First-principles data

Q: What does PW91 give for a (11-20) slab of hexagonal diamond Si (9.5 Å film, hydrogen-capped)?
A: The ionization energy is 4.89 eV.

Task: estimate the PET-OMat-S (machine-learned potential) result for the (11-20) surface of MoN (space group P63/mmc) (5.6 Å film).
Answer: surface energy 1.92 J/m²